Calculated properties

formula; symmetry; theory; result
monoclinic In6P4SbAs; #8; MACE-MPA-0+D3(BJ) (machine-learned potential); "Voigt–Reuss–Hill shear modulus 24.50 GPa; polycrystalline Young's modulus (Hill) 65.27 GPa"
tetragonal Al3NiPtIr; #99; PET-OMat-S (machine-learned potential); "Voigt–Reuss–Hill shear modulus 68.39 GPa; polycrystalline Young's modulus (Hill) 182.8 GPa; elastic constant C11 259.9 GPa; elastic constant C12 142.2 GPa; elastic constant C13 165.5 GPa; elastic constant C33 214.7 GPa"